Calculated properties

PET-OMat-S (machine-learned potential) predicts that MgZn2O3 in P3m1 has a mean atomic volume of 12.3 Å³ per atom.
r2SCAN meta-GGA gives InBP2 in P-3m1 (on the lattice of ScBP2) a mean distance to the closest neighbouring atom of 2.244 Å and a mean distance between the indium site and the 6 closest atoms of 2.622 Å.
DFT (PBE) gives Ti6AlSiC4 in P-6m2 (uniaxial strain ε = -3% along [11-20]) a cell parameter along the c axis of 18.29 Å, a density ρ of 4.429 g cm⁻³, a mean distance to the closest neighbouring atom of 2.202 Å, a shortest center-to-vertex distance in the C coordination polyhedron of 2.057 Å, a maximum first-shell bond length around carbon of 2.214 Å and an average Poisson strain of 0.607 %. In experiments on unstrained Ti3Si0.5Al0.5C2 (alloy, P63/mmc), the density is 4.35 g/cm³ (polycrystal, 298 K).
DFT (PBEsol) gives ordered Ba0.5Sr0.5TiO3 in Amm2 a formation energy per atom of -3.27 eV/atom.